Simulation summary

According to r²SCAN+rVV10, a surface O atom (bonded to 2 Hf, and to Ta of the adsorbate; 0.1 Å above the adsorbate-free surface's top heavy atom) beside reacted Ta(NMe2)5 (split into C8H24N4Ta (on Hf and O) and C2H6N (on Hf)) on pristine monoclinic HfO2(001) (areal coverage of 0.95 per square nanometer) (remark: the surface is metastable, as it has a lower form; includes a rearrangement of the slab; other products may be lower) has a d_min(O–Hf) of 2.05 Å, a longest O–Hf bond of 2.26 Å and a bond length between surface O and adsorbate Ta of 2.04 Å.